Formula & Space group & Theory & Result \\
\hline
monoclinic AgLaSrSe$_{3}$ & P2$_{1}$/m & r2SCAN+rVV10 shifted to the HSE06 gap & refractive index n$_{c}$ at 589 nm 2.71; refractive index at 589 nm for light polarized along b 2.83; refractive index along a* (λ = 589 nm) 2.85 \\
LaUTiO6 & P-31c & r2SCAN+U shifted to the HSE06 gap & n$_{⊥c}$ (λ = 589 nm) 2.19; refractive index n$_{c}$ at 589 nm 2.02 \\
monoclinic InAu$_{2}$CuO$_{6}$ & C2/c & r2SCAN+rVV10 shifted to the HSE06 gap & refractive index (589 nm, 5° from c) 2.66; refractive index at 589 nm for light polarized along b 3.38; index of refraction at 589 nm approximately perpendicular to the bc-plane 3.61 \\
Na3Ce2NpTe6 & C2/m & r2SCAN+rVV10 shifted to the HSE06 gap & refractive index along c* at a wavelength of 589 nm 2.55; n$_{a}$(589 nm) 2.82; refractive index at 589 nm for light polarized along b 2.89 \\
trigonal Na$_{2}$NiSe$_{2}$O$_{6}$ & P$\bar{3}$ & r2SCAN+U shifted to the HSE06 gap & n$_{⊥c}$ (λ = 589 nm) 1.89; refractive index n$_{c}$ at 589 nm 1.72 \\
triclinic C$_{16}$H$_{17}$NO$_{2}$ & P$\bar{1}$ & r2SCAN+rVV10 shifted to the HSE06 gap & RI at 589 nm (vibration direction 31° from a) 1.56; index of refraction at 589 nm along a principal axis tilted 42° from b 1.93; refractive index (589 nm, 33° from c) 2.01 \\
monoclinic Ca$_{2}$BaF$_{7}$ & C2/m & r2SCAN shifted to the HSE06 gap & RI at 589 nm (vibration direction 28° from a) 0.88; refractive index (589 nm, 37° from c) 1.05; refractive index at 589 nm for light polarized along b 1.08 \\
monoclinic Mo$_{3}$UCs$_{2}$O$_{12}$ & P2/c & r2SCAN+U shifted to the HSE06 gap & refractive index n$_{c}$ at 589 nm 2.11; refractive index along a* (λ = 589 nm) 2.34; refractive index at 589 nm for light polarized along b 2.67 \\